Calculations on Mg3VO4 in P2/c with r²SCAN+U yield a magnetic moment per atom of 0.00 μB per atom. Calculations on Hf₃SiO₈ in C2 with r2SCAN meta-GGA yield a magnetic moment per atom of 0.00 μB per atom. Calculations on α-lithium aluminate with derived from diffusion Monte Carlo on cohesion (with LDA's fixed nodes) and from the RPA on formation and cohesion (on r²SCAN's orbitals) yield a RPA underbinding in the cohesive energy of 0.24 eV per atom. Calculations on Ca₄N₂S in Cmcm with G0W0@HSE06 yield a lowest direct HSE06+G0W0 bandgap of 2.46 eV and a difference between the lowest direct and fundamental band gaps (E_dir − E_g) from G₀W₀ on top of HSE06 of 0.12 eV. Calculations on Ag2MgSiTe4 in I-4 with r²SCAN+rVV10 yield a modulus of rigidity (G) of 14 GPa and a Young's modulus of 37 GPa. Calculations on Mg2Si5N8 in Cc with HSE06 hybrid DFT yield a calculated min. direct gap of 4.78 eV. With r2SCAN meta-GGA, we obtain for CdSb₂O₅ in Pbca a density of 6.64 g/cc, a formation energy ΔE_cp relative to the most competing phases of 49 meV atom⁻¹ and an atomisation energy per atom of 4.00 eV per atom. With r²SCAN+rVV10, we obtain for Ga₄Sb₃P in P-43m a B_0 of 62 GPa. Calculations on Th₆Mn₂₃ in Fm-3m with r2SCAN meta-GGA yield a B_0 of 68 GPa. With PBEsol+DMFT at 600 K with a fixed double counting, we obtain for V2SnC MAX phase in P63/mmc (double counting: fixed, bands: pbesol, kelvin: 600) a smaller of the magnetic-ion shares of the valence and conduction band edge states in DMFT, taken as 0 when no gap exists or a wide band sets it of 0.00 %. Calculations on B2 MnNi in Pm-3m with r2SCAN meta-GGA (remark: not an altermagnet) yield a degree of spin polarisation of a current flowing in the best direction of 0.00 %, a maximal altermagnetic spin-splitting energy of 0.00 eV and a mean altermagnetic band splitting of 0.000 eV. Calculations on high-temperature hexagonal barium aluminate with diffusion Monte Carlo on cohesion (with LDA's fixed nodes, against r²SCAN+rVV10) yield a diffusion Monte Carlo correction to the cohesive energy of -0.14 eV per atom.